formula; space group; method; result; measured
Ce3N3O; I-43m, no. 217; r2SCAN; "volumetric mass density 6.06 g/cm³; ΔE vs. competing phases 167 meV per atom; cohesion energy 6.09 eV atom⁻¹; total DOS at the Fermi energy 0.92 per eV per atom"; -
Au2Ti8N9; P-3m1; r2SCAN; "volumetric mass density 7.46 g/cm³; ΔE vs. competing phases 89 meV per atom; cohesion energy 6.19 eV atom⁻¹; total DOS at the Fermi energy 0.27 per eV per atom"; -
Au2B2CaNaPt6; P6/mmm, no. 191; r2SCAN; "volumetric mass density 13.76 g/cm³; ΔE vs. competing phases -12 meV per atom; cohesion energy 5.28 eV atom⁻¹; total DOS at the Fermi energy 0.25 per eV per atom"; -
FO2V; Cc, no. 9; r2SCAN; "volumetric mass density 3.47 g/cm³; ΔE vs. competing phases 3 meV per atom; cohesion energy 5.45 eV atom⁻¹"; -
lead sulfide PbS2; I4/mcm, no. 140; r2SCAN; "volumetric mass density 6.30 g/cm³; ΔE vs. competing phases 45 meV per atom; cohesion energy 3.31 eV atom⁻¹"; -
aluminum germanide Al5Ge; Cmmm, no. 65; r2SCAN; "volumetric mass density 3.54 g/cm³; ΔE vs. competing phases 105 meV per atom; cohesion energy 3.54 eV atom⁻¹; total DOS at the Fermi energy 0.37 per eV per atom"; -
B7BaCsIr4N7Pt2Te12Tl; P3, no. 143; r2SCAN+rVV10; "volumetric mass density 6.90 g/cm³; ΔE vs. competing phases 99 meV per atom; cohesion energy 5.29 eV atom⁻¹"; -
GaVO4; Cmcm; r2SCAN; "volumetric mass density 4.46 g/cm³; ΔE vs. competing phases -15 meV per atom; cohesion energy 5.48 eV atom⁻¹"; -
CsPtCuC4; Cmme; r2SCAN+rVV10; "volumetric mass density 5.57 g/cm³; ΔE vs. competing phases 65 meV per atom; cohesion energy 6.03 eV atom⁻¹; total DOS at the Fermi energy 0.28 per eV per atom"; -
Ag3Mg4In2AlS10; C2; r2SCAN; "volumetric mass density 3.59 g/cm³; ΔE vs. competing phases 25 meV per atom; cohesion energy 3.72 eV atom⁻¹"; -
thorium selenide ThSe2; Pnma, no. 62; r2SCAN+rVV10; "volumetric mass density 8.48 g/cm³; cohesion energy 5.96 eV atom⁻¹"; density = 8.5 g/cm³ (PbCl2 type, X-ray density, X-ray diffraction)
SSe3W2; R3m, no. 160; r2SCAN; "volumetric mass density 8.31 g/cm³; ΔE vs. competing phases 2 meV per atom; cohesion energy 5.10 eV atom⁻¹"; -
CoBe4Al; F-43m; r2SCAN; "volumetric mass density 3.87 g/cm³; ΔE vs. competing phases -139 meV per atom; cohesion energy 4.25 eV atom⁻¹"; -
niobium ruthenium germanide Nb2Ru3Ge2; R3m, no. 160; r2SCAN; "volumetric mass density 9.49 g/cm³; ΔE vs. competing phases -41 meV per atom; cohesion energy 6.11 eV atom⁻¹"; -
copper nickel vanadium oxide CuNiVO4; P4122, no. 91; r2SCAN+U; "volumetric mass density 5.51 g/cm³; ΔE vs. competing phases 65 meV per atom; total DOS at the Fermi energy 0.04 per eV per atom"; -
La-Pt-Ga compound LaPt4Ga; Cmmm, no. 65; r2SCAN; "volumetric mass density 14.89 g/cm³; ΔE vs. competing phases -38 meV per atom; cohesion energy 5.90 eV atom⁻¹; total DOS at the Fermi energy 0.27 per eV per atom"; -